First-principles data

| Formula | Symmetry | Case | Functional | Result |
|---|---|---|---|---|
| BaSrO₄ | C2/m | external pressure of 16 GPa | sX-LDA | optical absorption threshold at 10 per micron 7.978 eV; optical reflectivity at a wavelength of 589 nm 9.904 %; refractive index at 589 nm 1.918; 589 nm extinction coefficient 0.000; refractive index at 193 nm 2.132; 193 nm extinction coefficient 0.043 |
| Ga₂AlB₂N₅ | Imm2 | shear strain of +1.8% between the [010] and [001] directions | DFT (r2SCAN) | optical absorption threshold at 10 per micron 4.948 eV; optical reflectivity at a wavelength of 589 nm 15.03 %; refractive index at 589 nm 2.267; 589 nm extinction coefficient 0.000; refractive index at 193 nm 2.794; 193 nm extinction coefficient 0.494 |
| Zn₈SeTe₇ | Pmm2 | shear strain of +1.2% between the [100] and [001] directions | hybrid DFT (HSE06) | optical absorption threshold at 10 per micron 3.229 eV; optical reflectivity at a wavelength of 589 nm 24.41 %; refractive index at 589 nm 2.953; refractive index at 193 nm 1.646 |
| Li₃AgLu₄S₈ | P3̄m1 | - | DFT (r2SCAN) | optical absorption threshold at 10 per micron 2.961 eV; optical reflectivity at a wavelength of 589 nm 22.33 %; refractive index at 589 nm 2.788; 589 nm extinction coefficient 0.090; refractive index at 193 nm 2.663; 193 nm extinction coefficient 1.386 |
| SrBiO₃ | C2/m | - | TASK | optical absorption threshold at 10 per micron 1.569 eV; optical reflectivity at a wavelength of 589 nm 24.92 %; refractive index at 589 nm 1.314; 589 nm extinction coefficient 1.283; refractive index at 193 nm 1.954; 193 nm extinction coefficient 0.675 |
| InAlCl₆ | C2 | - | DD-PBE0 | optical absorption threshold at 10 per micron 6.887 eV; optical reflectivity at a wavelength of 589 nm 7.292 %; refractive index at 589 nm 1.740; 589 nm extinction coefficient 0.000; refractive index at 193 nm 2.039; 193 nm extinction coefficient 0.000 |
| AgBGeS4 | I-4 | - | DFT (r2SCAN) | optical absorption threshold at 10 per micron 2.535 eV; optical reflectivity at a wavelength of 589 nm 25.26 %; refractive index at 589 nm 3.021; 589 nm extinction coefficient 0.000; refractive index at 193 nm 2.475; 193 nm extinction coefficient 1.748 |
| KLa₂NbO₆ | R3 | - | DFT (PBEsol) | optical absorption threshold at 10 per micron 4.053 eV; optical reflectivity at a wavelength of 589 nm 14.83 %; refractive index at 589 nm 2.252; 589 nm extinction coefficient 0.000; refractive index at 193 nm 2.061; 193 nm extinction coefficient 1.043 |